First-principles data

gallium monoarsenide (space group F4̄3m, #216), [100] tensile test at a constant confining pressure of 4 GPa, other stresses relaxed, stress and strain measured from the hydrostatically compressed state; r²SCAN; length of the most stretched Ga–As bond at 0% tensile strain 2.415 Å; length of the most stretched Ga–As bond at 1% tensile strain 2.418 Å; length of the most stretched Ga–As bond at 2.5% tensile strain 2.423 Å; length of the most stretched Ga–As bond at 5% tensile strain 2.432 Å; length of the most stretched Ga–As bond at 7.5% tensile strain 2.443 Å; length of the most stretched Ga–As bond at 10% tensile strain 2.455 Å